First-principles data

compound & space group & case & method & theoretical Eg [eV] \\
\hline
LaYCo₂ & Amm2 & (010)-oriented surface, 8.0 Å thick film & DFT-PBEsol & 0.00 \\